Simulation summary

crystal; space group; system; theory; mean atomic volume [A^3/atom]
CoGeIrTi; I-4m2; +1% strain applied along the [001] axis; DFT-HSE06; 13.3
Au₄ScZn; P-1; -; optPBE-vdW; 18.2